Simulation summary

optB88-vdW//rev-vdW-DF2 run on the reaction Al(CH3)3* → Al(CH3)2* + CH3* on Al-terminated θ-CuAl2(001) precovered with 21.9 Cu per nm², 1.46 nm² cell (remark: the same calculation in rev-vdW-DF2 missed its lab check on clean surfaces' barriers; the layer has a lower arrangement that the search missed; the barrier may be too high, as the path starts above the reactants' lowest state; the surface itself rearranges; counts from the reactant's rearranged layer; the top may be too high, as its layer is in a higher form than the reactant's; the layer is metastable; the top lies below the separated reactants or products) finished: energy of the activated complex relative to the reactant in the gas phase = -0.95 eV, ΔΔE_TS (covered − clean, each vs. gas phase) = -0.16 eV
DFT-PBEsol run on antipolar orthorhombic (Pbca) Hf0.5Zr0.5O2 with Ga on 6.25% of the cation sites, Sc on 6.25% of the cation sites and compensating vacancies on 3.12% of the O sites, stress-free, one quasi-random Hf14Zr14Ga2Sc2O62 cell (remark: not checked against measurements) finished: shortest axis of the pseudocubic unit cell = 5.015 Å, intermediate pseudocubic lattice parameter = 5.052 Å, long-axis lattice parameter of the pseudocubic cell = 5.189 Å